Simulation summary

compound  space group  theory  lowest optical phonon at the zone centre (negative if imaginary) [cm⁻¹]
Ho2O2S  P-3m1  MACE-MPA-0 (machine-learned potential)  95.55